DFT results

* Hf4SO7 in P1, +2% axial strain along [010] at fixed cross-section: LDA energy relative to the unstrained cell 3.905 meV/atom, uniaxial stress, positive in tension 5.839 GPa
* SnGeSi10 in Cm, (100) biaxial strain, ε = -3%: MACE-MPA-0 (machine-learned potential) energy relative to the unstrained cell 22.15 meV/atom, mean in-plane stress, positive in tension -5.517 GPa
* Cs3RbF4 in Cmmm, -0.75% uniaxial strain along [100]: PBE energy relative to the unstrained cell 0.216 meV/atom, uniaxial stress, positive in tension -0.187 GPa
* Hg2ZnS2Se in P3m1, under uniaxial strain of -3% in the [1-100] direction: PBE energy relative to the unstrained cell 3.165 meV/atom, uniaxial stress, positive in tension -1.316 GPa
* zinc-blende BP in F-43m, under uniaxial strain of -3% in the [111] direction: PBEsol energy relative to the unstrained cell 13.96 meV/atom, uniaxial stress, positive in tension -13.05 GPa
* pyrite-type MgTe2, (111) biaxial strain, ε = +1.5%: PET-OMat-S+D3(BJ) (machine-learned potential) energy relative to the unstrained cell 3.372 meV/atom, mean in-plane stress, positive in tension 1.220 GPa
* ordered W0.5Mo0.5Se1.5Te0.5, two-dimensional crystal, uniaxial strain of +1.5% parallel to the shortest primitive vector, no Poisson relaxation: PET-OMat-S (machine-learned potential) energy relative to the unstrained cell 2.232 meV/atom, uniaxial stress, positive in tension 1.419 N/m
* ordered Rb0.6Na0.4Br in I4/mmm, (001) biaxial strain, ε = +3%: PET-MAD-S 1.6+D3(BJ) (machine-learned potential) energy relative to the unstrained cell 7.594 meV/atom, mean in-plane stress, positive in tension 1.060 GPa
* ordered MoS1.75Se0.25 in Cm, (100) biaxial strain, ε = -1.6%: GFN1-xTB (tight binding) (remark: doubtful: it relaxed to a cell whose proportions differ from the given one's by over 8%) energy relative to the unstrained cell 5.480 meV/atom, mean in-plane stress, positive in tension -3.093 GPa
* W2Mo2GeSi7 in P4mm, +1.2% biaxial strain in the (001) plane: PET-OMat-S (machine-learned potential) energy relative to the unstrained cell 5.340 meV/atom, mean in-plane stress, positive in tension 5.044 GPa
* InGa2AlP4 in P-4m2, +1.5% uniaxial strain along [001]: PET-OMat-S (machine-learned potential) energy relative to the unstrained cell 1.255 meV/atom, uniaxial stress, positive in tension 1.225 GPa
* ordered GaP0.2As0.8 in R3m, +1.5% equibiaxial strain in (0001), other strain components zero: GFN1-xTB (tight binding) energy relative to the unstrained cell 4.466 meV/atom, mean in-plane stress, positive in tension 1.960 GPa
* TiO2 in Pnma, (001) biaxial strain, ε = -3%: GFN1-xTB (tight binding) (remark: doubtful: it relaxed to a cell whose proportions differ from the given one's by over 8%) energy relative to the unstrained cell 2.311 meV/atom, mean in-plane stress, positive in tension -0.178 GPa
* Co3NiSi4 in R3, (11-20) biaxial strain, ε = -1%: GFN1-xTB (tight binding) energy relative to the unstrained cell 1.645 meV/atom, mean in-plane stress, positive in tension -2.296 GPa
* ordered In0.25Ga0.25Al0.5N in P-42m, +2% axial strain along [100] at fixed cross-section: PBE energy relative to the unstrained cell 3.510 meV/atom, uniaxial stress, positive in tension 4.788 GPa
* ordered MoSe0.5Te1.5 in P3m1, (0001) biaxial strain, ε = -0.75%: CHGNet 0.3.0+D3(BJ) (machine-learned potential) energy relative to the unstrained cell 1.341 meV/atom, mean in-plane stress, positive in tension -1.190 GPa